First-principles data

compound, symmetry, theory, remark, calculated band gap [eV]
NaAcCr2O8, I-4m2, HSE06 hybrid DFT, -, 3.83
LiNbAs₂O₆, C2, HSE06 hybrid DFT, -, 4.50
NbPt₅Al₄ intermetallic, Pmmm, r2SCAN meta-GGA, -, 0.00
NaLi₂AsF₆, R3, HSE06 hybrid DFT, -, 6.83
C9H8CuN4O3, P-1, r²SCAN+rVV10, -, 1.33
Na2PuTiSe4, P2/m, HSE06 hybrid DFT, -, 0.96
CH₇N₇O₄, P-1, HSE06 hybrid DFT, -, 3.63
RbBr₂Cl₄, I-42d, HSE06 hybrid DFT, -, 0.00
BaTeSe₄, C2/c, HSE06 hybrid DFT, -, 0.00
VCrIr₆ intermetallic, P-6m2, r2SCAN meta-GGA, -, 0.00
rubidium sodium cadmium fluoride (RbNa₂Cd₂F₇), I4/mmm, HSE06 hybrid DFT, -, 5.39
C₃H₂F₃N, P2₁2₁2₁, HSE06 hybrid DFT, -, 8.06
samarium gold arsenide (SmAuAs₂), Cmce, r2SCAN meta-GGA, 4f levels left out, 0.00
uranium molybdenum oxide (UMoO₄), Cmmm, HSE06 hybrid DFT, -, 1.34
CaCrSi4O10, P4/ncc, HSE06 hybrid DFT, -, 4.45
Ca₂Ir₂InGa₃ intermetallic, Cm, r2SCAN meta-GGA, -, 0.00